First-principles data

crystal; space group; system; functional; lowest optical phonon frequency at Γ (imaginary shown as negative) [1/cm]
CsKAgSb; #11; biaxial ε∥ = -3.6%, (001) plane; PBEsol; 40.79